Calculated properties

We ran HSE06@PBE on MgZnO2 (space group P3m1, trigonal) and found that its calculated largest spacing between adjacent energy levels near the Fermi level is 3.494 eV and its calculated HOMO-LUMO gap is 3.494 eV. When Mg0.5Zn0.5O (alloy) is measured, the band gap is 4.5 eV (film). When the (11-20) surface of ScAlN2 (space group P3m1) (5.0 Å film) is calculated with DFT (PBEsol), the surface energy σ is 1.74 J/m^2. We ran PW91 on ZrSnSi2SO7 (space group Cm, monoclinic) (remark: doubtful: it includes the strain energy of another functional's geometry) and found that its energy relative to the composition-weighted average of Zr2Si2SO7 and Sn2Si2SO7 in their Cm forms is -28.70 meV/atom. When RuPt2Al3 (space group P2/m, monoclinic) is calculated with r2SCAN meta-GGA, the atomic volume is 13.8 Å3/atom.